Computed values

- Mn₃PrC₂ (#191), using the PrRu₃C₂ cell parameters: LDA (remark: doubtful) density of states within about 0.2 eV of the Fermi level 2.054 states/eV per atom
- ordered GeZr₀.₅Hf₀.₅O₃ (#123): SevenNet-l3i5 (machine-learned potential) lowest optical phonon at the zone centre (negative if imaginary) -294.2 cm⁻¹
- ordered Li₂Zr₀.₅Ti₀.₅SiO₅ (#99): rigid-ion Morse (force field) (remark: doubtful: it relaxed to a cell whose proportions differ from the given one's by over 8%) volume 10.3 Å³/atom
- MoReS₂Te₂ (#156), +1% equibiaxial strain in (0001): optB88-vdW volume 21.8 Å³/atom
- WTi₄N₅ (#71): SevenNet-0 (machine-learned potential) lowest optical phonon at the zone centre (negative if imaginary) -70.56 cm⁻¹
- ordered W₀.₇₅Mo₀.₂₅SSe (#156), -1.2% uniaxial strain parallel to [11̄00]: PBE+D3(BJ) mean transverse strain 0.208 %
- ordered Mg₀.₄Zn₀.₆O (#160): PBE energy of formation -1.89 eV/atom
- ScTiO₃ (#161): PBE (remark: doubtful: it includes the strain energy of another functional's geometry) energy of formation -3.14 eV/atom
- Ni₃IrSi₄ (#9), uniaxial strain ∥ [001]: +1.6%, transverse dimensions constant: PBEsol density of states within about 0.4 eV of the Fermi level 0.274 states/eV per atom, energy relative to the unstrained cell 3.116 meV/atom, uniaxial stress, positive in tension 5.030 GPa
- In₃Mg (#221): PBEsol elastic constant C44 11.47 GPa, Poisson's ratio (Hill average) 0.404, longitudinal speed of sound in a polycrystal 3.008 km/s, transverse speed of sound in a polycrystal 1.208 km/s, elastic Debye temperature 141.6 K
- SnZnAs₂ (#160): PBE+D3(BJ) density 5.520 g/cm³, mean distance to the nearest neighbour 2.501 Å, lattice constant a 4.150 Å, lattice constant c 20.21 Å, mean distance from the Zn site to its 3 nearest neighbours 2.431 Å; vs measured: SnZnAs2 (chalcopyrite, I-42d): density = 5.53 g/cm³ (pycnometric)
- CuSnO2 (P4mm), -1.5% biaxial strain in the (001) plane: rev-vdW-DF2 (remark: doubtful) density of states within about 0.2 eV of the Fermi level 0.310 states/eV per atom, mean Fermi velocity 4.161 10⁵ m/s